{"compound": "RuIr2", "space_group": "No. 164", "system": "neutral vacancy on the Ir sublattice", "method": "r2SCAN", "ΔM_tot per vacancy [Bohr magnetons]": 0.00}
{"compound": "Rb2MgGeTe4", "space_group": "I-42m", "system": "neutral Mg vacancy", "method": "r2SCAN", "ΔM_tot per vacancy [Bohr magnetons]": 0.00}
{"compound": "Sc2Hf2N3", "space_group": "No. 12", "system": "neutral vacancy on the N sublattice", "method": "r2SCAN", "ΔM_tot per vacancy [Bohr magnetons]": 0.00}
{"compound": "Ga2Zr5N3", "space_group": "R-3m", "system": "neutral N vacancy", "method": "r2SCAN", "ΔM_tot per vacancy [Bohr magnetons]": 0.00}
{"compound": "Sr6CaHf(BO3)6", "space_group": "No. 148", "system": "neutral vacancy on the O sublattice", "method": "r2SCAN", "ΔM_tot per vacancy [Bohr magnetons]": 0.00}
{"compound": "Ag2ZnSiO4", "space_group": "No. 7", "system": "neutral vacancy on the O sublattice", "method": "r2SCAN", "ΔM_tot per vacancy [Bohr magnetons]": 0.00}
{"compound": "CuGeAsTe", "space_group": "No. 29", "system": "neutral vacancy on the Te sublattice", "method": "r2SCAN", "ΔM_tot per vacancy [Bohr magnetons]": 0.00}
{"compound": "VBO4", "space_group": "No. 82", "system": "neutral vacancy on the O sublattice", "method": "r2SCAN", "ΔM_tot per vacancy [Bohr magnetons]": 2}
{"compound": "Zn2AlO2N", "space_group": "No. 36", "system": "neutral vacancy on the Zn sublattice", "method": "r2SCAN", "ΔM_tot per vacancy [Bohr magnetons]": 1.78}
{"compound": "KHf4S8", "space_group": "No. 166", "system": "neutral vacancy on the S sublattice", "method": "r²SCAN+rVV10", "ΔM_tot per vacancy [Bohr magnetons]": 0.00}
{"compound": "Mg2ZnAs2", "space_group": "No. 156", "system": "neutral vacancy on the Zn sublattice", "method": "r²SCAN+rVV10", "ΔM_tot per vacancy [Bohr magnetons]": 0.00}
{"compound": "Hg3Te2S", "space_group": "No. 44", "system": "neutral vacancy on the Hg sublattice", "method": "r²SCAN+rVV10", "ΔM_tot per vacancy [Bohr magnetons]": 0.00}